Calculated properties

- CuAu(11-20) surface (P-6m2), thickness t = 4.3 Å: EAM (force field) surface energy 1.74 J/m2
- L12 FeNi3 (Pm-3m), (111) surface, 6.0 Å film: DFT (PBEsol) surface energy 2.41 J/m2
- SnGe2Te3(010) surface (Cm), thickness t = 6.4 Å: DFT (PBE) (remark: doubtful: it includes the strain energy of another functional's geometry) surface energy 0.33 J/m2
- HPbOBr(100) surface (Pnma), thickness t = 3.6 Å: r2SCAN meta-GGA surface energy 0.33 J/m2
- Ru4Cu3Al3 (C2/m), (100) surface, 7.3 Å film: DFT (PBEsol) (remark: doubtful: the cells may differ in a second way, such as a distortion that only some of them made, so their differences needn't come from the stated change) surface energy 1.57 J/m2
- Al2Se3 (Cc), (010) surface, 10.0 Å film: DFT-LDA (remark: doubtful: it includes the strain energy of another functional's geometry) surface energy 0.49 J/m2
- hexagonal SnNi3(0001) surface, thickness t = 10.5 Å: DFT-LDA (remark: doubtful: it includes the strain energy of another functional's geometry) surface energy 2.05 J/m2
- hcp Zr(11-20) surface, thickness t = 6.4 Å: r2SCAN meta-GGA (remark: doubtful: the cell's symmetry or starting geometry may have kept it from a lower structure) surface energy 1.79 J/m2 [experiment: Zr (α (hcp), P63/mmc): mean surface energy = 1.9 J/m²]
- In4CuAg(100) surface (I422), thickness t = 10.2 Å: AM05 (remark: doubtful: it includes the strain energy of another functional's geometry) surface energy 0.73 J/m2
- CoV2Se4 (C2/m), (010) surface, 6.7 Å film: DFT (PBEsol) surface energy 0.82 J/m2
- rock salt AlN(110) surface, thickness t = 11.5 Å: MEAM (force field) surface energy 2.70 J/m2
- TaNbGa6 (C2/m), (010) surface, 7.7 Å film: PET-OMAD-S (machine-learned potential) surface energy 1.51 J/m2
- HfZrO4 (Pmmn), (010) surface, 3.6 Å film: DFT (PBE) surface energy 0.81 J/m2
- BaS2 (Cmcm), (001) surface, 12.0 Å film: RPBE (remark: doubtful: it includes the strain energy of another functional's geometry) surface energy 0.24 J/m2
- TiWO4(100) surface (I-4m2), thickness t = 5.9 Å: CHGNet 0.3.0 (machine-learned potential) surface energy 0.55 J/m2
- Pr (Fm-3m), (111) surface, 5.2 Å film: revPBE (remark: doubtful: it includes the strain energy of another functional's geometry) surface energy 0.67 J/m2